Calculated properties

Formula; Space group; System; Method; Result
CuRu₂Ta; I4̄m2, #119; -; HSE06; "density of electronic states g(E) within roughly 0.2 eV on either side of the Fermi level 0.666 states/eV per atom; avg. Fermi velocity v_F 3.618 10⁵ m/s; shear modulus (VRH average) 100.3 GPa; E_VRH 266.8 GPa; C11 335.2 GPa; C12 259.5 GPa"
AuAg; P4/nmm, #129; at the lattice parameters of AgIn; LAK; density of electronic states g(E) within roughly 0.2 eV on either side of the Fermi level 0.276 states/eV per atom
TaNb2N; C2/m; -; r2SCAN+rVV10; "density of electronic states g(E) within roughly 0.2 eV on either side of the Fermi level 0.495 states/eV per atom; avg. Fermi velocity v_F 4.230 10⁵ m/s"
AuNb₂C; R3̄m, #166; -; AM05; "density of electronic states g(E) within roughly 0.2 eV on either side of the Fermi level 0.505 states/eV per atom; avg. Fermi velocity v_F 4.722 10⁵ m/s"
ZrTi3N2S2; P3m1; -; r2SCAN-L; density of electronic states g(E) within roughly 0.2 eV on either side of the Fermi level 0.452 states/eV per atom
3R-NbS₂; -; sheared by +0.75% between the [112̄0] and [11̄00] axes; optB88-vdW; "density of electronic states g(E) within roughly 0.2 eV on either side of the Fermi level 0.977 states/eV per atom; avg. Fermi velocity v_F 2.122 10⁵ m/s; ΔE vs. the undeformed cell 0.187 meV per atom; shear stress τ 0.404 GPa"
Pt₃Ta₅; Cmmm, #65; -; BEEF-vdW; density of electronic states g(E) within roughly 0.2 eV on either side of the Fermi level 0.803 states/eV per atom
Rh₂FeNb₃; P4/mmm, #123; -; GGA-PBEsol; "density of electronic states g(E) within roughly 0.2 eV on either side of the Fermi level 1.020 states/eV per atom; electron spin polarization in an energy window around E_F -2.13 %; shear modulus (VRH average) 69.81 GPa; E_VRH 190.4 GPa; C11 341.9 GPa; C12 148.2 GPa"
CoB; Cmcm, #63; sheared by +2.25% between the [010] and [100] axes; optB88-vdW; "density of electronic states g(E) within roughly 0.2 eV on either side of the Fermi level 0.371 states/eV per atom; avg. Fermi velocity v_F 3.068 10⁵ m/s; ΔE vs. the undeformed cell 1.792 meV per atom; shear stress τ 3.271 GPa"
Si4Ge3Sn; R3m; -; vdW-DF3-opt1; density of electronic states g(E) within roughly 0.2 eV on either side of the Fermi level 0.101 states/eV per atom
ordered Sr₀.₅Ca₀.₅Co₂Ge₂; Cmmm, #65; -; GGA-PBEsol; "density of electronic states g(E) within roughly 0.2 eV on either side of the Fermi level 0.451 states/eV per atom; shear modulus (VRH average) 64.88 GPa; E_VRH 159.7 GPa; VRH Poisson's ratio 0.231; longitudinal acoustic velocity (polycrystalline average) 5.264 km s⁻¹; transverse acoustic velocity v_T in polycrystalline form 3.114 km s⁻¹"
InPdSr; C2/m, #12; -; r²SCAN; "density of electronic states g(E) within roughly 0.2 eV on either side of the Fermi level 0.579 states/eV per atom; ħω_p (directional average) 4.150 eV; directionally averaged resistivity–mean free path product 16.49 10⁻¹⁶ Ω m²"
Mo; -; +0.8% biaxial strain parallel to (110); TASK; "density of electronic states g(E) within roughly 0.2 eV on either side of the Fermi level 0.553 states/eV per atom; avg. Fermi velocity v_F 8.632 10⁵ m/s"
NiYB₂; Amm2, #38; [100] axis strained uniaxially by +0.75%; LDA; "density of electronic states g(E) within roughly 0.2 eV on either side of the Fermi level 0.647 states/eV per atom; avg. Fermi velocity v_F 2.591 10⁵ m/s"
ordered Ta₃Te₁.₅S₀.₅; Amm2, #38; -3% uniaxial deformation along [010], cell otherwise fixed; vdW-DF; density of electronic states g(E) within roughly 0.2 eV on either side of the Fermi level 0.579 states/eV per atom
In₂CuZr; P4/mmm, #123; -; r²SCAN; "density of electronic states g(E) within roughly 0.2 eV on either side of the Fermi level 0.349 states/eV per atom; avg. Fermi velocity v_F 6.197 10⁵ m/s"
AuIn₄Sb₅; R3m, #160; -; AM05; density of electronic states g(E) within roughly 0.2 eV on either side of the Fermi level 0.429 states/eV per atom
ZrRuCoP2; I-4m2; -; GGA-PBEsol; "density of electronic states g(E) within roughly 0.2 eV on either side of the Fermi level 0.421 states/eV per atom; shear modulus (VRH average) 99.58 GPa; E_VRH 260.4 GPa; C11 360.9 GPa; C12 150.0 GPa; C13 159.2 GPa"
Zr3TiO; Pm-3m; -; SCAN+rVV10; density of electronic states g(E) within roughly 0.2 eV on either side of the Fermi level 0.796 states/eV per atom
ordered Ta₀.₆Nb₀.₄N; P6̄m2, #187; -; r²SCAN; density of electronic states g(E) within roughly 0.2 eV on either side of the Fermi level 0.040 states/eV per atom
Pt₃TeS₅; Cm, #8; -; vdW-DF-C09; density of electronic states g(E) within roughly 0.2 eV on either side of the Fermi level 0.154 states/eV per atom
GaCu₂Rh; P4/mmm, #123; [110] axis strained uniaxially by +1%; OFR2; "density of electronic states g(E) within roughly 0.2 eV on either side of the Fermi level 0.230 states/eV per atom; avg. Fermi velocity v_F 6.573 10⁵ m/s; ΔE vs. the undeformed cell 1.084 meV per atom; uniaxial normal stress (compression negative) 2.402 GPa"
Sn₂Au₂Sr; P2₁/m, #11; -; BEEF-vdW; density of electronic states g(E) within roughly 0.2 eV on either side of the Fermi level 0.458 states/eV per atom
AlNiAgHf; P6₃mc, #186; -; HSE06; density of electronic states g(E) within roughly 0.2 eV on either side of the Fermi level 0.439 states/eV per atom